Relaxed structures from a DFT study of Si on Ga's site at the Sb core of the 90° Shockley partial in GaSb (F-43m)

They can include metastable forms and reference structures, such as a clean host or a free molecule. Learned potentials proposed many of the starting structures, and made any amorphous part.

The host after the guest has left (288 Ga and 288 Sb atoms), relaxed in r2SCAN:
576
Lattice="21.2393 -21.3152 0.0118 23.7565 21.3152 -0.032 0 0 17.3492" pbc="T T T"
Ga 24.573 -17.307 0.041
Sb 16.929 -14.685 0.03
Sb 24.468 -14.648 0.019
Ga 19.44 -13.779 0.027
Ga 26.937 -13.712 0.001
Sb 11.875 -11.127 0.018
Sb 19.429 -11.111 0.014
Ga 21.94 -10.219 0.002
Sb 21.994 -7.556 -0.003
Ga 16.987 -6.664 -0.001
Ga 9.316 -6.625 0.023
Sb 9.227 -3.955 0.033
Ga 4.163 -3.099 0.05
Sb 38.26 2.991 0.024
Sb 8.254 3.115 -0.006
Ga 40.766 3.961 0.025
Ga 20.551 7.54 -0.018
Ga 35.603 7.482 -0.006
Sb 20.587 10.185 -0.007
Sb 28.061 10.225 -0.015
Ga 23.069 11.098 -0.008
Ga 30.578 11.113 -0.018
Sb 23.04 13.754 0.011
Sb 30.562 13.782 -0.008
Ga 18.076 14.551 0.011
Ga 25.528 14.656 0.007
Sb 25.426 17.314 0.027
Ga 20.429 18.177 0.035
Sb 22.096 -18.21 0.062
Sb 39.25 -4.128 0.054
Sb 41.306 -0.488 0.107
Ga 38.74 0.341 0.135
Ga 8.597 0.435 0.098
Ga 1.251 0.452 0.137
Sb 3.787 -0.442 0.156
Ga 14.943 0.661 0.335
Ga 12.656 0.657 1.343
Sb 13.241 -3.872 2.009
Ga 33.705 0.354 1.959
Sb 11.862 3.148 2.022
Sb 30.623 -11.084 2.123
Ga 33.12 -10.262 2.134
Sb 33.12 -7.633 2.125
Ga 35.624 -6.872 2.127
Ga 13.183 -6.566 2.1
Ga 28.232 -6.648 2.129
Sb 35.614 -4.268 2.086
Sb 28.353 -3.992 2.121
Ga 15.87 -3.061 2.139
Ga 30.854 -3.104 2.104
Sb 31.163 -0.457 2.056
Ga 26.242 0.468 2.124
Sb 34.226 2.996 2.105
Sb 26.59 3.118 2.133
Ga 21.637 3.98 2.15
Ga 29.138 4.012 2.119
Ga 7.02 4.063 2.134
Ga 14.277 4.137 2.12
Sb 14.342 6.749 2.146
Sb 29.263 6.679 2.138
Ga 16.848 7.527 2.143
Ga 9.407 7.6 2.09
Ga 24.259 7.552 2.148
Ga 31.803 7.55 2.137
Sb 16.866 10.154 2.137
Sb 31.854 10.233 2.149
Sb 18.325 -18.225 2.234
Ga 20.821 -17.314 2.222
Sb 20.715 -14.657 2.196
Sb 28.176 -14.611 2.152
Ga 15.623 -13.828 2.198
Ga 23.212 -13.763 2.183
Sb 15.641 -11.133 2.18
Sb 23.192 -11.103 2.17
Ga 10.624 -10.179 2.189
Ga 18.162 -10.228 2.185
Ga 25.684 -10.195 2.161
Sb 18.218 -7.552 2.185
Sb 10.644 -7.476 2.184
Sb 25.734 -7.541 2.151
Ga 20.747 -6.671 2.169
Sb 5.469 -3.962 2.22
Sb 20.886 -4.007 2.173
Ga 38.019 -3.27 2.228
Ga 23.417 -3.103 2.15
Ga 7.979 -3.023 2.246
Sb 16.411 -0.441 2.235
Sb 23.709 -0.448 2.161
Ga 18.908 0.423 2.186
Sb 4.582 3.107 2.197
Sb 19.143 3.079 2.15
Ga 36.868 3.801 2.175
Sb 36.861 6.525 2.168
Sb 21.763 6.637 2.151
Sb 24.311 10.213 2.16
Ga 19.344 11.051 2.161
Ga 26.813 11.118 2.158
Sb 19.316 13.693 2.179
Sb 26.798 13.783 2.175
Ga 21.778 14.628 2.179
Ga 29.306 14.686 2.172
Sb 21.67 17.283 2.202
Ga 24.134 18.194 2.194
Sb 23.749 20.848 2.24
Ga 42.457 0.437 2.286
Ga 5.089 0.464 2.299
Sb 37.543 -0.671 2.354
Sb 7.677 -0.357 2.437
Sb 12.667 -0.384 3.875
Sb 34.926 -0.676 4.041
Ga 34.494 -3.274 4.232
Ga 12.087 -2.984 4.231
Ga 29.989 0.472 4.238
Ga 10.664 4.105 4.223
Sb 10.643 6.736 4.242
Ga 26.948 -13.746 4.335
Sb 19.432 -11.121 4.349
Sb 26.919 -11.092 4.324
Ga 14.386 -10.184 4.338
Ga 21.942 -10.226 4.339
Ga 29.405 -10.201 4.299
Sb 22 -7.563 4.33
Sb 29.435 -7.555 4.298
Sb 14.416 -7.485 4.309
Ga 24.506 -6.652 4.318
Ga 31.931 -6.707 4.29
Sb 31.997 -4.062 4.273
Sb 24.649 -3.995 4.311
Ga 19.634 -3.106 4.339
Ga 27.161 -3.086 4.292
Sb 27.464 -0.434 4.279
Sb 15.426 3.092 4.266
Sb 22.85 3.091 4.319
Sb 30.383 3.113 4.285
Sb 8.192 3.228 4.335
Ga 32.976 3.945 4.274
Ga 17.917 3.956 4.312
Ga 25.368 4.01 4.307
Sb 18.038 6.607 4.311
Sb 33.053 6.626 4.303
Sb 25.504 6.674 4.315
Ga 20.525 7.509 4.319
Ga 35.604 7.479 4.331
Ga 13.122 7.594 4.314
Ga 28.022 7.58 4.309
Sb 13.119 10.217 4.303
Sb 20.571 10.161 4.327
Sb 28.086 10.251 4.323
Ga 15.632 11.002 4.304
Ga 23.053 11.083 4.328
Ga 30.609 11.159 4.32
Sb 15.625 13.62 4.289
Sb 23.026 13.742 4.344
Sb 30.627 13.845 4.331
Ga 25.512 14.644 4.341
Sb 22.098 -18.205 4.389
Ga 24.579 -17.301 4.373
Sb 16.928 -14.695 4.369
Sb 24.466 -14.646 4.351
Ga 19.44 -13.788 4.365
Sb 11.876 -11.129 4.356
Ga 16.962 -6.628 4.352
Ga 9.4 -6.507 4.363
Sb 39.247 -4.119 4.395
Sb 17.058 -3.953 4.36
Sb 9.425 -3.793 4.372
Ga 4.128 -3.108 4.377
Sb 3.743 -0.451 4.394
Sb 19.976 -0.456 4.418
Ga 15.154 0.419 4.387
Ga 22.515 0.439 4.359
Ga 1.22 0.455 4.409
Sb 38.249 2.995 4.369
Ga 40.765 3.951 4.365
Ga 18.078 14.559 4.35
Sb 25.401 17.303 4.358
Ga 20.429 18.184 4.378
Sb 41.271 -0.486 4.482
Ga 38.677 0.341 4.511
Ga 8.79 0.663 4.701
Ga 11.072 0.647 5.701
Ga 33.78 0.355 6.273
Sb 35.618 -4.262 6.412
Ga 30.864 -3.098 6.441
Sb 31.206 -0.453 6.379
Sb 34.242 3.004 6.435
Sb 11.812 3.141 6.372
Ga 9.414 7.581 6.429
Sb 20.72 -14.656 6.536
Sb 28.171 -14.605 6.519
Ga 15.626 -13.825 6.529
Ga 23.217 -13.763 6.523
Sb 15.642 -11.133 6.503
Sb 23.194 -11.102 6.509
Sb 30.626 -11.096 6.462
Ga 10.623 -10.183 6.521
Ga 18.166 -10.236 6.514
Ga 25.687 -10.193 6.49
Ga 33.114 -10.246 6.478
Sb 18.227 -7.564 6.503
Sb 33.119 -7.621 6.465
Sb 10.642 -7.482 6.528
Sb 25.736 -7.537 6.486
Ga 35.626 -6.868 6.461
Ga 20.755 -6.678 6.498
Ga 13.177 -6.568 6.497
Ga 28.235 -6.641 6.467
Sb 5.441 -3.989 6.531
Sb 20.898 -4.016 6.49
Sb 28.36 -3.984 6.461
Sb 13.227 -3.873 6.484
Ga 23.429 -3.109 6.483
Ga 7.941 -3.046 6.522
Sb 23.77 -0.459 6.492
Ga 26.288 0.469 6.464
Sb 4.574 3.12 6.533
Sb 19.113 3.069 6.489
Sb 26.601 3.121 6.473
Ga 36.877 3.813 6.521
Ga 14.297 4.002 6.453
Ga 21.619 3.968 6.481
Ga 29.145 4.015 6.46
Ga 7.026 4.072 6.529
Sb 36.863 6.533 6.509
Sb 21.755 6.629 6.487
Sb 14.322 6.653 6.467
Sb 29.265 6.681 6.477
Ga 16.819 7.496 6.475
Ga 24.252 7.544 6.482
Ga 31.805 7.548 6.474
Sb 16.856 10.132 6.473
Sb 24.305 10.205 6.493
Sb 31.854 10.231 6.487
Ga 19.336 11.037 6.495
Ga 26.806 11.108 6.491
Sb 19.317 13.682 6.512
Sb 26.786 13.77 6.504
Ga 21.78 14.625 6.516
Ga 29.29 14.666 6.494
Sb 21.68 17.283 6.538
Ga 24.145 18.2 6.535
Sb 18.333 -18.225 6.571
Ga 20.828 -17.315 6.558
Ga 38.026 -3.284 6.584
Ga 15.821 -3.023 6.552
Sb 7.337 -0.429 6.628
Ga 18.668 0.428 6.578
Ga 42.511 0.441 6.619
Ga 4.855 0.458 6.592
Sb 23.817 20.863 6.579
Sb 16.067 -0.361 6.735
Sb 37.582 -0.683 6.812
Sb 11.064 -0.417 8.21
Sb 34.989 -0.684 8.372
Ga 29.411 -10.192 8.631
Sb 14.449 -7.535 8.643
Sb 29.445 -7.546 8.633
Ga 31.941 -6.692 8.632
Sb 32.014 -4.046 8.612
Ga 34.521 -3.283 8.573
Ga 27.163 -3.082 8.633
Ga 11.73 -3.012 8.559
Sb 27.491 -0.433 8.628
Ga 22.543 0.439 8.645
Ga 30.034 0.465 8.582
Sb 30.393 3.112 8.624
Ga 32.987 3.936 8.616
Ga 25.36 4.004 8.641
Ga 10.677 4.091 8.558
Sb 33.058 6.622 8.641
Sb 10.634 6.721 8.599
Ga 13.121 7.567 8.63
Ga 28.009 7.562 8.647
Sb 13.119 10.198 8.627
Ga 15.627 10.999 8.638
Sb 15.62 13.622 8.628
Sb 22.098 -18.208 8.732
Ga 24.575 -17.305 8.713
Sb 16.932 -14.679 8.705
Sb 24.471 -14.646 8.693
Ga 19.443 -13.776 8.702
Ga 26.939 -13.709 8.676
Sb 11.875 -11.125 8.694
Sb 19.431 -11.108 8.689
Sb 26.918 -11.065 8.663
Ga 14.396 -10.218 8.674
Ga 21.943 -10.216 8.678
Sb 21.997 -7.554 8.673
Ga 16.987 -6.663 8.674
Ga 24.507 -6.652 8.659
Ga 9.316 -6.624 8.697
Sb 39.26 -4.145 8.736
Sb 9.227 -3.955 8.706
Sb 17.118 -3.999 8.666
Sb 24.648 -3.993 8.656
Ga 4.165 -3.099 8.72
Ga 19.672 -3.126 8.664
Sb 20.023 -0.477 8.663
Sb 38.269 3.001 8.708
Sb 8.254 3.115 8.668
Sb 22.842 3.091 8.651
Sb 15.507 3.221 8.663
Ga 17.987 4.034 8.656
Ga 40.777 3.967 8.701
Sb 18.066 6.665 8.65
Sb 25.492 6.665 8.651
Ga 20.55 7.541 8.655
Ga 35.604 7.484 8.673
Sb 20.587 10.185 8.663
Sb 28.061 10.226 8.661
Ga 23.069 11.098 8.664
Ga 30.578 11.113 8.658
Sb 23.041 13.753 8.681
Sb 30.562 13.782 8.667
Ga 18.083 14.536 8.687
Ga 25.529 14.656 8.679
Sb 25.428 17.314 8.696
Ga 20.434 18.173 8.711
Sb 41.322 -0.489 8.804
Sb 3.793 -0.441 8.819
Ga 8.597 0.435 8.77
Ga 1.26 0.454 8.792
Ga 38.77 0.364 8.909
Ga 14.941 0.661 9.009
Ga 12.653 0.657 10.018
Sb 13.239 -3.872 10.684
Sb 31.276 -0.449 10.719
Ga 33.884 0.348 10.687
Sb 11.861 3.149 10.697
Sb 28.178 -14.607 10.827
Sb 23.197 -11.098 10.844
Sb 30.628 -11.077 10.798
Ga 33.125 -10.251 10.809
Ga 25.69 -10.189 10.836
Sb 33.129 -7.619 10.801
Sb 25.743 -7.534 10.825
Ga 35.632 -6.846 10.803
Ga 20.749 -6.669 10.843
Ga 13.182 -6.565 10.775
Ga 28.244 -6.639 10.804
Sb 35.641 -4.236 10.768
Sb 20.889 -4.004 10.848
Sb 28.376 -3.982 10.795
Ga 15.868 -3.061 10.814
Ga 23.421 -3.1 10.825
Ga 30.881 -3.085 10.782
Sb 23.721 -0.446 10.835
Ga 26.261 0.466 10.798
Sb 34.266 3.01 10.779
Sb 19.142 3.08 10.825
Sb 26.595 3.118 10.807
Ga 21.635 3.983 10.825
Ga 29.145 4.01 10.796
Ga 7.021 4.065 10.807
Ga 14.276 4.138 10.795
Sb 36.872 6.538 10.846
Sb 21.762 6.64 10.825
Sb 14.342 6.749 10.821
Sb 29.264 6.677 10.813
Ga 16.846 7.531 10.819
Ga 31.806 7.544 10.813
Ga 9.409 7.606 10.765
Ga 24.258 7.554 10.822
Sb 16.865 10.158 10.813
Sb 24.31 10.215 10.834
Sb 31.855 10.229 10.824
Ga 19.347 11.043 10.835
Ga 26.812 11.12 10.833
Sb 26.798 13.784 10.849
Ga 29.305 14.687 10.846
Sb 18.336 -18.219 10.908
Ga 20.83 -17.309 10.895
Sb 20.722 -14.652 10.871
Ga 15.633 -13.819 10.875
Ga 23.218 -13.758 10.857
Sb 15.645 -11.126 10.855
Ga 10.623 -10.178 10.864
Ga 18.166 -10.224 10.86
Sb 10.643 -7.475 10.859
Sb 18.22 -7.548 10.86
Sb 5.468 -3.961 10.893
Ga 38.062 -3.268 10.915
Ga 7.978 -3.022 10.92
Sb 16.407 -0.441 10.91
Ga 18.903 0.423 10.861
Ga 42.518 0.45 10.946
Sb 4.583 3.109 10.87
Ga 36.896 3.82 10.861
Sb 19.324 13.681 10.854
Ga 21.784 14.622 10.851
Sb 21.681 17.276 10.872
Ga 24.143 18.192 10.865
Sb 23.789 20.851 10.904
Ga 5.09 0.465 10.968
Sb 37.658 -0.669 11.134
Sb 7.678 -0.356 11.109
Sb 12.663 -0.383 12.55
Sb 35.04 -0.667 12.838
Ga 34.529 -3.263 12.932
Ga 12.085 -2.983 12.906
Sb 27.501 -0.434 12.944
Ga 30.045 0.462 12.899
Sb 15.425 3.092 12.941
Ga 10.662 4.106 12.897
Sb 10.644 6.738 12.917
Ga 24.582 -17.298 13.048
Sb 16.939 -14.685 13.044
Sb 24.47 -14.643 13.026
Ga 19.448 -13.78 13.04
Ga 26.952 -13.742 13.01
Sb 11.877 -11.126 13.03
Sb 19.437 -11.115 13.023
Sb 26.925 -11.086 12.999
Ga 14.387 -10.182 13.013
Ga 21.946 -10.221 13.013
Ga 29.411 -10.192 12.974
Sb 22.005 -7.559 13.004
Sb 14.416 -7.484 12.983
Sb 29.446 -7.544 12.974
Ga 31.943 -6.689 12.968
Ga 16.962 -6.627 13.027
Ga 24.511 -6.649 12.991
Ga 9.399 -6.506 13.038
Sb 17.058 -3.952 13.034
Sb 24.657 -3.991 12.983
Sb 32.021 -4.04 12.954
Sb 9.423 -3.791 13.047
Ga 19.633 -3.105 13.012
Ga 27.171 -3.083 12.963
Ga 22.515 0.44 13.027
Sb 38.279 2.994 13.045
Sb 22.85 3.092 12.992
Sb 30.397 3.11 12.958
Sb 8.191 3.229 13.009
Ga 32.992 3.933 12.956
Ga 17.916 3.957 12.986
Ga 25.368 4.011 12.979
Ga 40.78 3.965 13.041
Sb 18.037 6.608 12.985
Sb 33.06 6.619 12.977
Sb 25.503 6.675 12.988
Ga 20.525 7.508 12.995
Ga 35.607 7.484 13.008
Ga 13.122 7.597 12.989
Ga 28.022 7.581 12.982
Sb 13.12 10.22 12.978
Sb 20.572 10.16 13.004
Sb 28.085 10.252 12.997
Ga 15.63 11.013 12.979
Ga 23.054 11.082 13.004
Ga 30.608 11.159 12.993
Sb 15.623 13.634 12.969
Sb 23.028 13.741 13.02
Sb 30.626 13.846 13.005
Ga 18.088 14.539 13.027
Ga 25.514 14.645 13.016
Sb 25.403 17.303 13.033
Sb 22.101 -18.203 13.064
Sb 39.271 -4.145 13.074
Ga 4.131 -3.108 13.052
Sb 19.976 -0.455 13.09
Sb 41.377 -0.488 13.139
Sb 3.755 -0.449 13.069
Ga 15.15 0.419 13.063
Ga 1.238 0.458 13.084
Ga 20.446 18.17 13.05
Ga 38.851 0.366 13.223
Ga 8.785 0.663 13.377
Ga 11.068 0.646 14.377
Ga 33.795 0.341 15.042
Sb 11.811 3.141 15.046
Sb 30.628 -11.093 15.137
Sb 33.123 -7.614 15.142
Ga 35.627 -6.849 15.146
Ga 28.236 -6.638 15.142
Sb 35.633 -4.242 15.118
Sb 28.363 -3.983 15.135
Ga 30.867 -3.093 15.122
Sb 31.214 -0.451 15.077
Ga 26.291 0.468 15.119
Sb 34.245 2.999 15.126
Sb 26.602 3.12 15.143
Ga 14.296 4.002 15.128
Ga 29.148 4.012 15.129
Sb 14.322 6.653 15.141
Sb 29.266 6.679 15.147
Ga 16.819 7.496 15.148
Ga 31.806 7.547 15.144
Ga 9.415 7.583 15.104
Sb 16.856 10.132 15.145
Sb 18.337 -18.226 15.249
Ga 20.83 -17.315 15.235
Sb 20.723 -14.656 15.212
Sb 28.172 -14.604 15.194
Ga 15.627 -13.825 15.203
Ga 23.219 -13.762 15.198
Sb 15.643 -11.132 15.178
Sb 23.195 -11.101 15.184
Ga 10.623 -10.182 15.196
Ga 18.167 -10.236 15.188
Ga 25.688 -10.192 15.164
Ga 33.116 -10.24 15.152
Sb 18.228 -7.564 15.177
Sb 10.641 -7.482 15.203
Sb 25.738 -7.535 15.16
Ga 20.755 -6.678 15.171
Ga 13.176 -6.568 15.172
Sb 5.44 -3.988 15.209
Sb 20.899 -4.016 15.162
Sb 13.226 -3.873 15.159
Ga 38.049 -3.255 15.234
Ga 23.43 -3.109 15.152
Ga 7.94 -3.045 15.199
Ga 15.821 -3.023 15.226
Sb 23.773 -0.459 15.155
Sb 4.573 3.121 15.21
Sb 19.113 3.069 15.163
Ga 36.88 3.809 15.191
Ga 21.62 3.968 15.155
Ga 7.025 4.073 15.204
Sb 36.866 6.53 15.18
Sb 21.755 6.629 15.162
Ga 24.252 7.544 15.156
Sb 24.305 10.206 15.17
Sb 31.854 10.231 15.159
Ga 19.338 11.035 15.174
Ga 26.806 11.108 15.165
Sb 19.32 13.679 15.195
Sb 26.785 13.77 15.18
Ga 21.782 14.624 15.193
Ga 29.29 14.666 15.169
Sb 21.686 17.28 15.219
Ga 24.15 18.199 15.213
Sb 37.591 -0.662 15.34
Sb 7.334 -0.428 15.308
Ga 18.668 0.428 15.251
Ga 42.549 0.443 15.303
Ga 4.851 0.458 15.275
Sb 23.844 20.864 15.258
Sb 16.067 -0.361 15.409
Sb 11.064 -0.417 16.886
Ga 11.73 -3.012 17.234
Sb 34.976 -0.66 17.18
Ga 29.988 0.469 17.245
Ga 10.677 4.091 17.232
Sb 26.915 -11.068 17.337
Ga 14.395 -10.219 17.348
Ga 29.407 -10.196 17.305
Sb 29.439 -7.55 17.308
Sb 14.449 -7.535 17.317
Ga 24.504 -6.654 17.331
Ga 31.933 -6.696 17.308
Sb 32.005 -4.054 17.291
Sb 17.118 -4 17.34
Sb 24.642 -3.995 17.328
Ga 34.499 -3.252 17.267
Ga 19.673 -3.126 17.337
Ga 27.155 -3.084 17.304
Sb 20.025 -0.478 17.334
Sb 27.459 -0.432 17.298
Ga 22.546 0.437 17.313
Sb 22.843 3.089 17.323
Sb 30.386 3.112 17.298
Sb 15.508 3.221 17.337
Ga 32.979 3.946 17.291
Ga 17.988 4.033 17.33
Ga 25.36 4.003 17.312
Sb 33.053 6.628 17.315
Sb 10.634 6.721 17.273
Sb 18.066 6.664 17.323
Sb 25.493 6.664 17.324
Ga 13.121 7.566 17.304
Ga 28.009 7.561 17.319
Sb 13.119 10.197 17.3
Ga 15.628 10.995 17.311
Sb 15.621 13.616 17.301
